At the DFT (r2SCAN) level, VMn$_2$Hf (Fm-3m) (remark: doubtful) shows a density of states within about 0.2 eV of the Fermi energy of 0.986 states/eV per atom, a Fermi-surface average of v$_F$ of 3.894 10⁵ m/s, a spin polarization P close to the Fermi level of -41.73 %, a G$_{Hill}$ of 33.45 GPa, a VRH Young's modulus of 87.10 GPa and an elastic modulus C$_{11}$ of 109.2 GPa.
According to DFT-PBE, TiCoGa$_5$ (P4/mmm) has a density of states within about 0.2 eV of the Fermi energy of 0.420 states/eV per atom.